Ta$_{6}$AgAu [No. 123], m/n superlattice, m = 1, n = 1
functional: BEEF-vdW
elastic stiffness c33: 200.8 GPa
elastic stiffness c44: 75.88 GPa
Poisson's ratio (Voigt–Reuss–Hill average): 0.344
v$_{L}$ (polycrystal): 4.014 km/s
aggregate shear-wave velocity V$_{S}$: 1.960 km/s
Debye temperature derived from elastic moduli: 248.9 K

Rb$_{2}$MnBr$_{2}$Cl$_{2}$ [No. 139], m/n superlattice, m = 1, n = 1
functional: r2SCAN
remark: not the ground state
elastic stiffness c33: 37.63 GPa
elastic stiffness c44: 5.42 GPa
max. Γ phonon freq. (computed cell): 221.9 cm-1
largest atomic spin magnetic moment: 4.586 μ_B
μ$_{orb}$ of the most magnetic element: -0.001 μ_B
Poisson's ratio (Voigt–Reuss–Hill average): 0.306

Rh$_{2}$PtAl$_{4}$ [No. 166]
functional: PBEsol
elastic stiffness c33: 272.1 GPa
elastic stiffness c44: 79.39 GPa
Poisson's ratio (Voigt–Reuss–Hill average): 0.287
v$_{L}$ (polycrystal): 5.926 km/s
aggregate shear-wave velocity V$_{S}$: 3.239 km/s
Debye temperature derived from elastic moduli: 438.9 K

FrKAg2Te2 [P-3m1]
functional: PBEsol
elastic stiffness c33: 27.78 GPa
elastic stiffness c44: 12.03 GPa
Poisson's ratio (Voigt–Reuss–Hill average): 0.261
v$_{L}$ (polycrystal): 2.822 km/s
aggregate shear-wave velocity V$_{S}$: 1.604 km/s
Debye temperature derived from elastic moduli: 164.0 K

ZrWSe$_{4}$ [No. 160], m/n superlattice, m = 2, n = 2
functional: r²SCAN+rVV10
elastic stiffness c33: 43.06 GPa
elastic stiffness c44: 10.73 GPa
Poisson's ratio (Voigt–Reuss–Hill average): 0.265

CdTiAl$_{2}$ [No. 123]
functional: HSE06
elastic stiffness c33: 193.9 GPa
elastic stiffness c44: 63.67 GPa
max. Γ phonon freq. (computed cell): 306.2 cm-1
Poisson's ratio (Voigt–Reuss–Hill average): 0.228
v$_{L}$ (polycrystal): 6.112 km/s
aggregate shear-wave velocity V$_{S}$: 3.629 km/s

wurtzite magnesium sulfide [No. 186]
functional: BLYP+U
elastic stiffness c33: 84.92 GPa
elastic stiffness c44: 20.46 GPa
Poisson's ratio (Voigt–Reuss–Hill average): 0.313
v$_{L}$ (polycrystal): 6.427 km/s
aggregate shear-wave velocity V$_{S}$: 3.353 km/s
Debye temperature derived from elastic moduli: 388.6 K